First-principles data

rutile SnO₂, calcium at the tin position (Ca_Sn), charge -1, spin 1/2, about Cs symmetry, nucleus: Sn with 6 O at 1.99 to 2.12 Å, 2.12 Å from the atom with the most spin; DD-PBE0 on HSE06 geometries (remark: the isotropic part lacks core polarization); a_iso(¹¹⁹Sn): 137 MHz; anisotropic ¹¹⁹Sn hyperfine coupling constant b (A∥ = a + 2b): 4.95 MHz